According to r²SCAN+rVV10, the indium(I) iodide (111) [Cmcm]/copper germanium selenide (010) [Cc] interface has an ideal work of separation (W_sep) of 0.476 J/m2, a smallest cross-interface atomic separation of 2.74 Å and an interfacial dipole of -0.291 eV.
According to HSE06 with r²SCAN's spin-orbit shift, a bilayer with Sb2Te2Se on top of tungsten disulfide has a calculated band gap of the bottom layer of 2.04 eV and a calculated band gap of the top layer of 0.762 eV.
According to r²SCAN+rVV10 with HSE06 band edges, VIr3(100) [Pm-3m] on top of bismuth oxychloride (001) [P4/nmm] (remark: this method failed a lab check: a barrier's change between two metals on one substrate) has an n-type barrier height of 0.179 eV and a p-type barrier height of 3.18 eV.
At the r²SCAN+rVV10 level, the actinium oxide (0001) [P-3m1]/indium phosphide (111)A [F-43m] interface, fit 2 shows an ideal work of separation (W_sep) of 1.34 J/m2, a smallest cross-interface atomic separation of 2.21 Å and an interfacial dipole of -1.31 eV.
At the r²SCAN+rVV10 level, Fd-3m Mg2GeO4(110) on F-43m GaAs(110) shows an ideal work of separation (W_sep) of 1.77 J/m2, a smallest cross-interface atomic separation of 1.86 Å and an interfacial dipole of 0.567 eV.
According to r²SCAN with HSE06 band edges, beryllium telluride (001) covered by scandium arsenide (remark: this method failed a lab check: a barrier's change between two contacts on one III–V crystal; this method failed a lab check: a barrier's change between two nitrides or other such compounds on Si or Ge) has an n-type barrier height of 1.69 eV and a p-type barrier height of 0.722 eV.
At the r²SCAN+rVV10 level, the ScPt3(110) [Pm-3m]/calcium fluoride (110) [Fm-3m] interface (remark: this method failed a lab check: work of separation) shows an ideal work of separation (W_sep) of 1.41 J/m2.
At the r²SCAN+rVV10 with HSE06 band edges level, the barium titanate (100) [P4mm]/barium magnesium tungstate (100) [Fm-3m] heterointerface shows a barrier height for holes going from the film to the substrate of 0.638 eV and a barrier height for electrons going from the substrate to the film of -0.367 eV.
At the r²SCAN+rVV10 level, orthorhombic CaTiO3 (partner: Ag(111), face: (0 1 0)) shows an adhesion energy per unit area on Ag(111) calculated with r2SCAN+rVV10 of 0.80 J/m2 and an adhesion-to-cohesion ratio for contact with silver (111) at the r²SCAN-rVV10 level of 0.34.
At the r²SCAN+rVV10 with HSE06 band edges level, the SrMg2Sb2(0001) [P-3m1]/germanium dioxide (10-10) [P3121] heterointerface, fit 2 shows a barrier height for holes going from the film to the substrate of 4.49 eV.
At the r²SCAN+rVV10 with HSE06 band edges level, tungsten disilicide (001) [I4/mmm] on top of barium metasilicate (001) [P212121] (remark: this method failed a lab check: a barrier's change between two metals on one substrate) shows an n-type barrier height of 2.03 eV and a p-type barrier height of 4.43 eV.
According to r²SCAN+rVV10, the SrHg(100) [Pm-3m]/titanium nitride (100) [Fm-3m] interface, fit 2 has an ideal work of separation (W_sep) of 0.981 J/m2, a smallest cross-interface atomic separation of 2.64 Å and a Φ(film) − Φ(substrate) of 0.961 eV.
According to HSE06 with r²SCAN's spin-orbit shift, a bilayer with calcium iodide on top of phosphorene has a calculated band gap of the bottom layer of 1.55 eV and a calculated band gap of the top layer of 4.65 eV.
According to r²SCAN+rVV10 with HSE06 band edges, R-3 Zn2SiO4(11-20) on Fm-3m RbH(110) has a barrier height for holes going from the film to the substrate of -2.77 eV and a barrier height for electrons going from the substrate to the film of -1.82 eV.
At the r²SCAN+rVV10 level, the CuAl(001) [C2/m]/praseodymium(0001) [P63/mmc] interface shows an ideal work of separation (W_sep) of 2.83 J/m2, a smallest cross-interface atomic separation of 2.81 Å and a Φ(film) − Φ(substrate) of 1.11 eV.
According to r²SCAN+rVV10 with HSE06 band edges, P63/mmc Mg(0001) on P21/c LaTaO4(100) (remark: this method failed a lab check: a barrier's change between two metals on one substrate) has an n-type barrier height of 0.275 eV and a p-type barrier height of 4.72 eV.